First-principles data

Q: What does r2SCAN+rVV10 give for AuCu2SbSe4 (I-42m)?
A: The ρ is 6.69 g/cm^3, the ΔE vs. competing phases is 76 meV/atom, the cohesive energy per atom is 3.31 eV per atom and the density of states at the Fermi energy is 0.17 per eV per atom.

Q: What does r2SCAN meta-GGA give for BaRa2K2O4 (Cm)?
A: The ρ is 5.51 g/cm^3, the ΔE vs. competing phases is 24 meV/atom and the cohesive energy per atom is 4.10 eV per atom.

Q: What does r2SCAN+rVV10 give for Nb2TaRbO8 (C2/c)?
A: The ρ is 5.72 g/cm^3, the ΔE vs. competing phases is 38 meV/atom and the cohesive energy per atom is 6.70 eV per atom.

Q: What does r2SCAN+rVV10 give for NiNdBN (P4/nmm)?
A: The ρ is 7.69 g/cm^3, the ΔE vs. competing phases is -23 meV/atom and the density of states at the Fermi energy is 0.37 per eV per atom.

Task: estimate the HSE06+D3 result for PtPdOs3Ru5 (R3m).
Answer: ρ 17.17 g/cm^3 and ΔE vs. competing phases 29 meV/atom

Q: What does r2SCAN meta-GGA give for Cu2HfP2 (P-3m1)?
A: The ρ is 8.03 g/cm^3, the ΔE vs. competing phases is -64 meV/atom, the cohesive energy per atom is 4.90 eV per atom and the density of states at the Fermi energy is 0.10 per eV per atom.

Q: What does r2SCAN meta-GGA give for HfTiFe2 (P4/mmm)?
A: The ρ is 10.02 g/cm^3, the ΔE vs. competing phases is 79 meV/atom, the cohesive energy per atom is 5.23 eV per atom and the density of states at the Fermi energy is 0.18 per eV per atom.

Q: What does r2SCAN meta-GGA give for K2Y3BO4N2 (R-3m)?
A: The ρ is 4.03 g/cm^3, the ΔE vs. competing phases is 38 meV/atom and the cohesive energy per atom is 5.96 eV per atom.

Q: What does HSE06 hybrid DFT give for TaErCa2O6 (Pc)?
A: The ρ is 6.70 g/cm^3 and the ΔE vs. competing phases is 21 meV/atom.

Task: estimate the r2SCAN meta-GGA result for Ac4SbAs2N (I-42d).
Answer: ρ 7.76 g/cm^3, ΔE vs. competing phases 50 meV/atom and cohesive energy per atom 4.94 eV per atom

Task: estimate the r2SCAN+rVV10 result for Ag13Rb4 (R-3m).
Answer: ρ 6.87 g/cm^3, ΔE vs. competing phases 100 meV/atom, cohesive energy per atom 2.52 eV per atom and density of states at the Fermi energy 0.31 per eV per atom

Task: estimate the r2SCAN meta-GGA result for Sr2InRuO6 (P21/c).
Answer: ρ 6.21 g/cm^3, ΔE vs. competing phases -19 meV/atom and cohesive energy per atom 5.15 eV per atom

Q: What does r2SCAN+rVV10 give for In4Se3 (R-3m)?
A: The ρ is 6.41 g/cm^3, the ΔE vs. competing phases is 69 meV/atom, the cohesive energy per atom is 3.16 eV per atom and the density of states at the Fermi energy is 0.45 per eV per atom.

Q: What does r2SCAN+rVV10 give for Sc3TlS5 (C2/m)?
A: The ρ is 4.09 g/cm^3, the ΔE vs. competing phases is 3 meV/atom and the cohesive energy per atom is 5.32 eV per atom.

Q: What does r2SCAN meta-GGA give for antifluorite Be2C?
A: The ρ is 2.47 g/cm^3, the ΔE vs. competing phases is -289 meV/atom and the cohesive energy per atom is 5.36 eV per atom.
In experiments on it, the density is 2.42 g/cm³ and the cohesive energy is 5.12 eV per atom (cubic, atomization energy from thermochemical data at 298 K).

Q: What does r2SCAN+U+rVV10 give for Ti5Tl2O11 (P21/m)?
A: The ρ is 4.46 g/cm^3 and the ΔE vs. competing phases is 49 meV/atom.

Task: estimate the r2SCAN meta-GGA result for Zr12Au4C9Bi6 (P-3).
Answer: ρ 9.38 g/cm^3, ΔE vs. competing phases 62 meV/atom, cohesive energy per atom 5.99 eV per atom and density of states at the Fermi energy 0.22 per eV per atom

Task: estimate the r2SCAN meta-GGA result for AlPtHfLi (F-43m).
Answer: ρ 10.88 g/cm^3 and cohesive energy per atom 5.25 eV per atom

Task: estimate the r2SCAN meta-GGA result for Pt2NiMo3 (Cmmm).
Answer: ρ 14.09 g/cm^3, ΔE vs. competing phases 67 meV/atom, cohesive energy per atom 5.64 eV per atom and density of states at the Fermi energy 0.76 per eV per atom

Q: What does r2SCAN+rVV10 give for Sc2CoCaSbI4 (R3m)?
A: The ρ is 4.87 g/cm^3, the ΔE vs. competing phases is 27 meV/atom and the cohesive energy per atom is 3.98 eV per atom.

Task: estimate the r2SCAN meta-GGA result for SrZrB2O6 (R-3).
Answer: ρ 4.02 g/cm^3 and cohesive energy per atom 6.86 eV per atom

Task: estimate the r2SCAN+rVV10 result for In3ScSe6 (R3).
Answer: ρ 5.69 g/cm^3, ΔE vs. competing phases 44 meV/atom and cohesive energy per atom 3.78 eV per atom

Task: estimate the r2SCAN meta-GGA result for Ga3Y12O5 (Ia-3d).
Answer: ρ 5.05 g/cm^3, ΔE vs. competing phases 106 meV/atom, cohesive energy per atom 5.36 eV per atom and density of states at the Fermi energy 0.43 per eV per atom

Task: estimate the r2SCAN+rVV10 result for PuS2 (P-3m1).
Answer: ρ 6.40 g/cm^3, ΔE vs. competing phases 170 meV/atom and cohesive energy per atom 4.95 eV per atom
Measurements on PuS2 (phase not stated) find a density of 7.97 g/cm³ (pycnometry).

Q: What does r2SCAN meta-GGA give for Zr3PS4 (R-3m)?
A: The ρ is 4.01 g/cm^3, the ΔE vs. competing phases is 123 meV/atom, the cohesive energy per atom is 5.65 eV per atom and the density of states at the Fermi energy is 0.32 per eV per atom.

Q: What does r2SCAN meta-GGA give for PbHfO3 (Pbam)?
A: The ρ is 10.22 g/cm^3, the ΔE vs. competing phases is 19 meV/atom and the cohesive energy per atom is 6.30 eV per atom.

Q: What does HSE06 hybrid DFT give for TaSc7Bi7AcSr16O48 (P-1)?
A: The ρ is 6.48 g/cm^3.

Task: estimate the r2SCAN+U result for CuVO3 (Imma).
Answer: ρ 3.32 g/cm^3 and ΔE vs. competing phases 112 meV/atom

Task: estimate the r2SCAN meta-GGA result for spinel Sc2MgSe4 (Fd-3m).
Answer: ρ 4.09 g/cm^3, ΔE vs. competing phases -6 meV/atom and cohesive energy per atom 4.67 eV per atom

Q: What does r2SCAN+rVV10 give for InNi2Sb (P-6m2)?
A: The ρ is 8.70 g/cm^3, the ΔE vs. competing phases is 41 meV/atom, the cohesive energy per atom is 4.00 eV per atom and the density of states at the Fermi energy is 0.49 per eV per atom.

Q: What does r2SCAN meta-GGA give for InZr2N3 (P-3m1)?
A: The ρ is 6.50 g/cm^3 and the cohesive energy per atom is 5.96 eV per atom.

Q: What does r2SCAN+rVV10 give for SnZnCu2S4 (I-42m)?
A: The ρ is 4.66 g/cm^3, the ΔE vs. competing phases is 6 meV/atom and the cohesive energy per atom is 3.79 eV per atom.
As measured, it has a density of 4.54 g/cm³ (kesterite, powder, measured density, not X-ray, direct density measurement).